{"formula": "monoclinic Al2Ga2PSb3", "sg": "Cm", "case": "(0 1 0) surface, 10.5 Å film", "xc": "TASK", "EA [eV]": 3.82}
{"formula": "rhombohedral TiHf2Te6", "sg": "R-3", "xc": "r2SCAN+D3(BJ)", "heat of formation [eV/atom]": -0.92}